Within HSE06, Ga2HfCl4F2 in C2/m is found to have a calculated smallest valence-to-conduction band separation at the same k-point of 4.44 eV, a calculated band gap including spin-orbit coupling of 4.25 eV and a calculated smallest direct gap including spin–orbit coupling (SOC) of 4.43 eV.
trigonal Mn2Ga2Se5 in P-3m1, No. 164 was studied in r2SCAN+rVV10, where its calculated smallest valence-to-conduction band separation at the same k-point equals 0.41 eV.
Within HSE06, rhombohedral Ba2AuP in R-3m, No. 166 is found to have a calculated smallest valence-to-conduction band separation at the same k-point of 1.16 eV, a calculated band gap including spin-orbit coupling of 1.06 eV and a calculated smallest direct gap including spin–orbit coupling (SOC) of 1.06 eV.
triclinic C8H8O5 in P-1, No. 2 was studied in HSE06, where its calculated smallest valence-to-conduction band separation at the same k-point equals 4.68 eV and its calculated band gap including spin-orbit coupling equals 4.68 eV.
RbNa3Ca4Br12 in Im-3 was studied in r2SCAN+rVV10, where its calculated smallest valence-to-conduction band separation at the same k-point equals 5.13 eV.
Within HSE06, triclinic C24H26CuO4 in P-1, No. 2 is found to have a calculated smallest valence-to-conduction band separation at the same k-point of 3.65 eV.
CsLiIrF6 in P312 was studied in HSE06, where its calculated smallest valence-to-conduction band separation at the same k-point equals 2.19 eV.
Within HSE06, trigonal SrCuAtO6 in P312, No. 149 is found to have a calculated smallest valence-to-conduction band separation at the same k-point of 2.81 eV and a calculated band gap including spin-orbit coupling of 2.75 eV.
Within HSE06, orthorhombic Nd3SbO7 in Cmcm, No. 63 (remark: 4f levels left out) is found to have a calculated smallest valence-to-conduction band separation at the same k-point of 4.89 eV, a calculated band gap including spin-orbit coupling of 4.62 eV and a calculated smallest direct gap including spin–orbit coupling (SOC) of 4.87 eV.
Within HSE06, tetragonal In2S3 in I41md, No. 109 is found to have a calculated smallest valence-to-conduction band separation at the same k-point of 2.88 eV and a calculated band gap including spin-orbit coupling of 2.87 eV. When In2S3 (I41/amd) is measured, the band gap is 2.1 eV. When In2S3 (β, I41/amd) is measured, the smallest direct gap is 2.03 eV (300 K, optical).
Rb3Pd2Br7 in I4/mmm was studied in HSE06, where its calculated smallest valence-to-conduction band separation at the same k-point equals 1.58 eV.
CsRe3Se4Br2 in P21/c was studied in r2SCAN+rVV10, where its calculated smallest valence-to-conduction band separation at the same k-point equals 1.77 eV and its calculated band gap including spin-orbit coupling equals 1.53 eV.